Simulation summary

When tungsten hexachloride in R-3 (+2.25% shear strain between [1-100] and [11-20]) is calculated with r2SCAN+D3(BJ), the energy relative to the unstrained cell is 0.312 meV/atom and the shear stress is 0.171 GPa. When TaNb₂Mo₈ in C2/m (+2% biaxial strain in the (001) plane, other dimensions held) is calculated with PET-OMat-S (machine-learned potential), the energy relative to the unstrained cell is 19.86 meV/atom and the mean in-plane stress, positive in tension is 9.277 GPa.